First-principles data

We ran r²SCAN on orthorhombic TaRuCoCu (Pmmm) and found that its density of electronic states g(E) within roughly 0.2 eV on either side of the Fermi level is 0.421 states/eV per atom, its mean Fermi velocity ⟨vF⟩ is 3.984 10⁵ m/s, its near-EF spin polarization is -39.43 % and its maximum local spin moment is 1.227 μB.
We ran evGW0@PBEsol on monoclinic C8H8N2O2 (C2/c) (at a pressure of 3 GPa) and found that its calculated band-gap energy is 4.22 eV.
We ran GGA-PBEsol on hexagonal Mg4IrPtIn2 (P-6m2) and found that its calculated band-gap energy is 0.00 eV.
We ran r²SCAN on rhombohedral Ga2AlB2P5 (R3m) and found that its mh* (harmonic average over directions) is 0.315 mₑ.
We ran r²SCAN on monoclinic Ti2CdI4 (C2/m) and found that its bulk modulus is 11 GPa.
We ran MACE-MPA-0 (machine-learned potential) on trigonal RbCrS2O8 (P-3) and found that its Voigt–Reuss–Hill shear modulus is 25.20 GPa, its E_Hill is 59.37 GPa, its elastic stiffness constant C11 is 83.83 GPa, its elastic stiffness constant C12 is 7.35 GPa, its elastic stiffness constant C13 is 15.22 GPa and its elastic stiffness constant C33 is 42.68 GPa.
When rhombohedral InGaTi5Sb7 (R3m) is calculated with LDA, the density of electronic states g(E) within roughly 0.4 eV on either side of the Fermi level is 0.889 states/eV per atom, the near-EF spin polarization is -1.75 % and the maximum local spin moment is 0.741 μB.
We ran HSE on Ga2Al2B3As7 (R3m) (-1.5% biaxial strain in the (0001) plane) and found that its unit-cell edge length a is 3.677 angstrom, its length of lattice vector c is 65.55 angstrom, its D_calc is 4.869 g cm⁻³, its mean nearest-neighbour (NN) spacing is 2.218 angstrom, its minimum first-shell coordination distance d_min of As is 2.067 angstrom and its distance from arsenic to the furthest atom in its first coordination sphere is 2.466 angstrom.
We ran r²SCAN on monoclinic TaVPd10 (C2/m) and found that its net spin moment is 0.16 μB/atom.
When trigonal Pb2CdBr6 (P-31m) (uniaxial [11-20] strain of -0.5%) is calculated with r2SCAN+rVV10, the length of lattice vector c is 6.350 angstrom, the D_calc is 5.565 g cm⁻³, the mean nearest-neighbour (NN) spacing is 2.857 angstrom, the minimum first-shell coordination distance d_min of Br is 2.805 angstrom, the distance from bromine to the furthest atom in its first coordination sphere is 3.037 angstrom and the mean strain normal to the load axis is 0.172 %.
We ran r²SCAN on monoclinic TiSb3P (Pm) (uniaxial [010] strain of +3%) and found that its density of electronic states g(E) within roughly 0.2 eV on either side of the Fermi level is 0.650 states/eV per atom, its strain energy Es is 3.551 meV per atom and its uniaxial tensile stress (negative in compression) is 0.361 GPa.
We ran r²SCAN on cubic Y3ScS4 (Pm-3m) and found that its volume is 20.3 A^3/atom.
When rhombohedral carbonyl sulfide (R3m) (at a pressure of 1 GPa) is calculated with HSE06+D3, the volume is 20.0 A^3/atom.
We ran GGA-PBEsol on Sc4CoAu2Ga (R-3m) and found that its formation enthalpy is -0.64 eV/atom.
When tetragonal ordered Mg1.5Cd0.5SnO3 (P4mm) is calculated with r2SCAN+rVV10, the formation enthalpy is -1.83 eV/atom.
When trigonal VPt2S2Se4 (P-3m1) (AFM, alternating (0001) planes) is calculated with r2SCAN+D3(BJ), the density of electronic states g(E) within roughly 0.4 eV on either side of the Fermi level is 0.428 states/eV per atom, the maximum local spin moment is 1.619 μB and the relative energy vs. FM start is -1.05 meV per V atom.
We ran HSE on trigonal Sc2CuInO5 (P3m1) (at a pressure of 6 GPa) and found that its calculated lowest direct bandgap is 0.245 eV.
When Ta2MoMn (Fm-3m) is calculated with MN15-L, the density of electronic states g(E) within roughly 0.2 eV on either side of the Fermi level is 0.718 states/eV per atom and the mean Fermi velocity ⟨vF⟩ is 4.481 10⁵ m/s.
When trigonal Ca2CoZnO2S2 (P3m1) is calculated with GGA-PBEsol, the reflectance at 589 nm is 14.05 %, the optical constant n at 589 nm is 2.140, the optical extinction coefficient at a wavelength of 589 nm is 0.315, the optical constant n at 193 nm is 2.259 and the optical extinction coefficient at a wavelength of 193 nm is 1.448.
When orthorhombic KAg2AsO4 (I222) is calculated with MACE-MPA-0 (machine-learned potential), the minimum optical phonon frequency ω_min at the Γ point (imaginary modes negative) is 45.78 cm-1.
We ran GGA-PBEsol on ZrPt2In5 (I4/mmm) (on the lattice of ZrNi2In5) and found that its density of electronic states g(E) within roughly 0.2 eV on either side of the Fermi level is 0.257 states/eV per atom.
We ran optB88-vdW on tetragonal Co4IrAl5 (P4/mmm) (remark: doubtful) and found that its net spin moment is 0.00 μB/atom.
We ran GGA-PBEsol on rhombohedral ordered Y2Hf0.5Zr1.5O7 (R-3m) ((0001) plane strained biaxially by -1.5%) and found that its volume is 12.6 A^3/atom.
We ran PBEsol+DMFT on rhombohedral Sr2La2NiW2O12 (R-3m) (at a pressure of 10 GPa) and found that its max. long-lived d moment (PM state) is 1.795 μB and its largest instantaneous d-shell magnetic moment is 1.859 μB.